DFT results

Formula & System & Theory & Remark & Result \\
\hline
dissociation of adsorbed MoCl$_{4}$ into adsorbed MoCl$_{3}$ and Cl on H-precovered Mo(110) (10.7 H atoms per nm²) & 1.12 nm² cell & harmonic transition-state theory on r2SCAN+rVV10//rev-vdW-DF2 & the same calculation in rev-vdW-DF2 missed its lab check on clean surfaces' barriers; it may split as it lands; may be too fast, as any rise to the separated fragments isn't counted & base-10 logarithm of the forward reaction rate constant in s⁻¹ at 200 °C 9.3; base-10 logarithm of the forward reaction rate constant in s⁻¹ at 300 °C 9.9; base-10 logarithm of the forward reaction rate constant in s⁻¹ at 400 °C 10.3 \\
CHCCH(ads) → CHC(ads) + CH(ads) on RuAl(100) with Al termination & - & harmonic transition-state theory on optB88-vdW//rev-vdW-DF2 & the same calculation in rev-vdW-DF2 missed its lab check on barriers & base-10 logarithm of the forward reaction rate constant in s⁻¹ at 200 °C -3.3; base-10 logarithm of the forward reaction rate constant in s⁻¹ at 300 °C -0.6; base-10 logarithm of the forward reaction rate constant in s⁻¹ at 400 °C 1.4; log10 of the site-normalized backward rate constant in s⁻¹ at unit coverages, 300 °C 8.4 \\
elementary step cyclo[C(C(CH)(CH$_{3}$))CHCHC(CH$_{3}$)CHCH]* + O* -> cyclo[C(C(CH)(CH$_{3}$))CHCHC(CH$_{2}$)CHCH]* + OH* on the Ru(10-11) surface & - & harmonic transition-state theory on r2SCAN+rVV10//rev-vdW-DF2 & the same calculation in rev-vdW-DF2 missed its lab check on barriers & 200 °C forward rate constant per site at unit coverages, log10(k/s⁻¹) 3.0; 300 °C forward rate constant per site at unit coverages, log10(k/s⁻¹) 4.7; 400 °C forward rate constant per site at unit coverages, log10(k/s⁻¹) 5.9; log10 of the site-normalized backward rate constant in s⁻¹ at unit coverages, 300 °C 3.5 \\
reaction Cu(hfac)(vtms)* + H* → Cu(vtms)* + Hhfac* on Al-terminated θ-CuAl2(001) & Hhfac: hexafluoroacetylacetone (enol), hfac: hexafluoroacetylacetonate, vtms: vinyltrimethylsilane, SiC5H12 & harmonic transition-state theory on optB88-vdW//rev-vdW-DF2 & the same calculation in rev-vdW-DF2 missed its lab check on barriers; only an estimate, as no saddle converged & 200 °C forward rate constant per site at unit coverages, log10(k/s⁻¹) 3.0; 300 °C forward rate constant per site at unit coverages, log10(k/s⁻¹) 4.8; 400 °C forward rate constant per site at unit coverages, log10(k/s⁻¹) 6.0; log10 of the site-normalized backward rate constant in s⁻¹ at unit coverages, 300 °C 3.4 \\
*CH$_{3}$N(CH$_{2}$)CH$_{2}$O → *CH$_{3}$N(CH$_{2}$)CH$_{2}$ + *O over Cu(111) & - & harmonic transition-state theory on r2SCAN+rVV10//rev-vdW-DF2 & the same calculation in rev-vdW-DF2 missed its lab check on barriers; no saddle was found on the path & base-10 logarithm of the forward reaction rate constant in s⁻¹ at 200 °C 7.3; base-10 logarithm of the forward reaction rate constant in s⁻¹ at 300 °C 8.6; base-10 logarithm of the forward reaction rate constant in s⁻¹ at 400 °C 9.5; log10 of the site-normalized backward rate constant in s⁻¹ at unit coverages, 300 °C 12.2 \\
MoO$_{2}$Cl_ads → MoOCl_ads + O_ads on silicon-terminated tetragonal MoSi$_{2}$(112) & - & harmonic transition-state theory on optB88-vdW//rev-vdW-DF2 & the same calculation in rev-vdW-DF2 missed its lab check on barriers; the surface itself rearranges; the saddle has no imaginary mode on a rigid slab & base-10 logarithm of the forward reaction rate constant in s⁻¹ at 200 °C 3.6; base-10 logarithm of the forward reaction rate constant in s⁻¹ at 300 °C 5.2; base-10 logarithm of the forward reaction rate constant in s⁻¹ at 400 °C 6.3 \\
OH* → H* + O* on O-precovered Rh(211) (7.5 O atoms/nm²) & 1.07 nm² cell & harmonic transition-state theory on RPBE//rev-vdW-DF2 & - & base-10 logarithm of the forward reaction rate constant in s⁻¹ at 200 °C 1.9; base-10 logarithm of the forward reaction rate constant in s⁻¹ at 300 °C 3.8; base-10 logarithm of the forward reaction rate constant in s⁻¹ at 400 °C 5.3; log10 of the site-normalized backward rate constant in s⁻¹ at unit coverages, 300 °C 11.2 \\
dissociation of Mo(NH$_{2}$)(CO)$_{4}$* into Mo(NH$_{2}$)(CO)$_{3}$* and CO* on Mo/N-terminated β-Mo$_{2}$N(001) & - & harmonic transition-state theory on rev-vdW-DF2 & this method missed its lab check on barriers & base-10 logarithm of the forward reaction rate constant in s⁻¹ at 200 °C 11.8; base-10 logarithm of the forward reaction rate constant in s⁻¹ at 300 °C 12.1; base-10 logarithm of the forward reaction rate constant in s⁻¹ at 400 °C 12.4; log10 of the site-normalized backward rate constant in s⁻¹ at unit coverages, 300 °C 8.9 \\
loss of a C atom from CCHCH$_{2}$CCCHC* to the Ir(111) surface, leaving CHCCCH$_{2}$CHC* + C* & - & harmonic transition-state theory on optB88-vdW//rev-vdW-DF2 & the same calculation in rev-vdW-DF2 missed its lab check on barriers & base-10 logarithm of the forward reaction rate constant in s⁻¹ at 200 °C -1.4; base-10 logarithm of the forward reaction rate constant in s⁻¹ at 300 °C 1.1; base-10 logarithm of the forward reaction rate constant in s⁻¹ at 400 °C 3.0; log10 of the site-normalized backward rate constant in s⁻¹ at unit coverages, 300 °C 1.7 \\
CH$_{3}$CH$_{2}$C* → CH$_{3}$CHC* + H* on the Al-terminated Al$_{3}$Ti(110) surface & - & harmonic transition-state theory on r2SCAN+rVV10//rev-vdW-DF2 & the same calculation in rev-vdW-DF2 missed its lab check on barriers & base-10 logarithm of the forward reaction rate constant in s⁻¹ at 200 °C 7.9; base-10 logarithm of the forward reaction rate constant in s⁻¹ at 300 °C 8.7; base-10 logarithm of the forward reaction rate constant in s⁻¹ at 400 °C 9.3; log10 of the site-normalized backward rate constant in s⁻¹ at unit coverages, 300 °C 10.3 \\
reaction TiCpCl2* → TiCl2* + (Cp)* on Si-terminated C49-TiSi2(021) (axes a < c < b) & - & harmonic transition-state theory on rev-vdW-DF2 & this method missed its lab check on barriers; the surface itself rearranges; a much lower path may exist; DFT didn't follow the whole path & base-10 logarithm of the forward reaction rate constant in s⁻¹ at 200 °C -5.5; base-10 logarithm of the forward reaction rate constant in s⁻¹ at 300 °C -2.2; base-10 logarithm of the forward reaction rate constant in s⁻¹ at 400 °C 0.2 \\
the reaction Ti(CH3CH(CH3)O)2(NH3)* → Ti(CH3CH(CH3)OH)(CH3CH(CH3)O)(NH2)* on N/Ti-terminated TiN(100) & - & harmonic transition-state theory on RPBE//rev-vdW-DF2 & - & base-10 logarithm of the forward reaction rate constant in s⁻¹ at 200 °C 3.0; base-10 logarithm of the forward reaction rate constant in s⁻¹ at 300 °C 4.6; base-10 logarithm of the forward reaction rate constant in s⁻¹ at 400 °C 5.7; log10 k$_{r}$ (s⁻¹) for the reverse reaction at 300 °C 11.1 \\
the reaction Ta(N(CH3)2)* → Ta(CH3NCH2)* + H* on Al-terminated Al3Ta(110) & - & harmonic transition-state theory on optB88-vdW//rev-vdW-DF2 & the same calculation in rev-vdW-DF2 missed its lab check on barriers; the barrier may be too low, as DFT didn't follow the whole path & base-10 logarithm of the forward reaction rate constant in s⁻¹ at 200 °C 7.7; base-10 logarithm of the forward reaction rate constant in s⁻¹ at 300 °C 8.4; base-10 logarithm of the forward reaction rate constant in s⁻¹ at 400 °C 8.8; log10 of the site-normalized backward rate constant in s⁻¹ at unit coverages, 300 °C 10.8 \\
the reaction H2* + Cl* → HCl* + H* on Ru/Si-terminated CsCl-type RuSi(110) & - & harmonic transition-state theory on optB88-vdW//rev-vdW-DF2 & the same calculation in rev-vdW-DF2 missed its lab check on barriers & 200 °C forward rate constant per site at unit coverages, log10(k/s⁻¹) 5.4; 300 °C forward rate constant per site at unit coverages, log10(k/s⁻¹) 6.6; 400 °C forward rate constant per site at unit coverages, log10(k/s⁻¹) 7.5; log10 of the site-normalized backward rate constant in s⁻¹ at unit coverages, 300 °C 10.9 \\
surface reaction CHNH* → CNH* + H* on the Al-terminated γ-TiAl(110) surface & - & harmonic transition-state theory on rev-vdW-DF2 & this method missed its lab check on barriers & base-10 logarithm of the forward reaction rate constant in s⁻¹ at 200 °C 11.4; base-10 logarithm of the forward reaction rate constant in s⁻¹ at 300 °C 11.7; base-10 logarithm of the forward reaction rate constant in s⁻¹ at 400 °C 12.0; log10 of the site-normalized backward rate constant in s⁻¹ at unit coverages, 300 °C 7.8 \\
carbon-depositing step CCN* → CN* + C* on silicon-terminated CoSi$_{2}$(111) & - & harmonic transition-state theory on rev-vdW-DF2 & this method missed its lab check on barriers & base-10 logarithm of the forward reaction rate constant in s⁻¹ at 200 °C 0.6; base-10 logarithm of the forward reaction rate constant in s⁻¹ at 300 °C 2.7; base-10 logarithm of the forward reaction rate constant in s⁻¹ at 400 °C 4.2 \\
CHNH$_{2}$* dissociation into NH$_{2}$* and CH* on the Al/Rh-terminated RhAl(110) surface & - & harmonic transition-state theory on RPBE//rev-vdW-DF2 & - & base-10 logarithm of the forward reaction rate constant in s⁻¹ at 200 °C 1.9; base-10 logarithm of the forward reaction rate constant in s⁻¹ at 300 °C 3.8; base-10 logarithm of the forward reaction rate constant in s⁻¹ at 400 °C 5.2; log10 of the site-normalized backward rate constant in s⁻¹ at unit coverages, 300 °C 7.0 \\